formula; space group; case; theory; remark; result
Al5 As1 Ga2 P6; R3m; at p = 1 GPa; HSE06; -; computed band gap 2.03 eV
Cd1 Y2 Zn2; P4/mbm; -; HSE06; -; energy of formation -0.40 eV per atom
Mg1 P1 Sb1 Sn1; I2₁2₁2₁; -; LDA; -; hole mass (harmonic mean over directions) 0.130 m_e
Cr1 Rh2 Te4; C2/m; -; HSE06; -; net moment 0.58 μB per atom
ZnAl3AsSe4; P1; -; PET-MAD-S 1.6+D3(BJ) (machine-learned potential); -; energy of formation -0.90 eV per atom
Br5 Cl1 Cs1 In1 Pb1; P1; at p = 1.5 GPa; PBEsol+D3; -; computed smallest direct gap 2.513 eV
Ga5 O12 Tb3; Ia3̄d; -; PBEsol; -; net moment 0.90 μB per atom
H1 I2 Sc1; R3m; -; r²SCAN+D3(BJ); -; mean electron mass 1.07 electron masses
F6 Nb1 Pb1; Fm3̄m; -; PET-MAD-S 1.6 (machine-learned potential); without LO-TO splitting; top optical phonon 606 cm⁻¹
Al1 Cr4 Mo1; F4̄3m; ε_[110] = -0.75%, uniaxial; HSE06; -; computed band gap 0.00 eV
Ta12 Ti1 W2 Zr1; Fm3̄; ε_[110] = +2%, uniaxial; CHGNet 0.3.0 (machine-learned potential); -; volume 18.5 Å³ per atom
C₄H₁₂I₆O₄Ta₂; P1̄; -; vdW-DF2; -; volume 18.7 Å³ per atom
Au4 Fe1 Mn1 Zn2; P4/mmm; -; PET-OMat-S (machine-learned potential); without LO-TO splitting; top optical phonon 190 cm⁻¹
Mo₂AlC MAX phase; -; -; PBEsol; -; density of states within about 0.2 eV of the Fermi level 0.486 states/eV per atom
Cs3 Na1 S2; P4̄m2; -; HLE16; -; mean electron mass 0.48 electron masses
stannite-type Cu₂CdSnTe₄; -; (110) plane strained biaxially by +1.2%; BEEF-vdW; -; computed band gap 0.00 eV